First-principles data

| formula | case | theory | remark | energy of the vertical +1 → +2 charge transition level measured from the valence band edge of amorphous InGaZn4O7 [eV] | reorganisation energy released in charge state +2 after vertical charge transition from +1 [eV] | configuration-coordinate difference ΔQ between the +2 and +1 charge states [amu^½ Å] |
|---|---|---|---|---|---|---|
| In_i near the a-HfO2/a-InGaZn4O7 interface | 0.4 Å into the amorphous HfO2 from interface 1, bonded to 4 O at charge +3, bonded to 3 O at charge +1 | HSE06 | one site in one model; one charge is only metastable; includes a wider rearrangement of the stack; the defect moves or rebonds away from this site; not converged with the cell's size; this method missed its lab check; includes rebonding | 1.08 | 1.44 | 17.0 |